* bare W(110) versus amorphous Si₃N₄ with surface densities of 4.3 nm⁻² NH₂ and 4.3 nm⁻² NH, initial uptake of dicarbonyl(methylcyclopentadienyl)(nitrosyl)molybdenum after the inhibitor acetylacetone (enol) (100 Pa; a layer with a one-molecule gap in each cell wherever it stays), precursor at 10 Pa: transition-state theory on optB88-vdW//r²SCAN+rVV10 (no better than guessing on published processes) (remark: r2SCAN+rVV10 missed its lab check on sticking probabilities; first steps on ideal surfaces, not a film's selectivity; one patch of a glass that a learned potential made; the slab has a lower form; this approach missed its lab check on selectivity; uptake on W(110) may be too high) base-10 logarithm of the uptake rate on W(110) relative to Si₃N₄ at 150 °C 13.7, base-10 logarithm of the uptake rate on W(110) relative to Si₃N₄ at 250 °C 12.0, base-10 logarithm of the uptake rate on W(110) relative to Si₃N₄ at 350 °C 10.9